formula  symmetry  system  theory  lowest optical phonon frequency at Γ (imaginary shown as negative) [1/cm]
2H-MoTe2  P63/mmc  at 1 GPa  r2SCAN+rVV10  27.24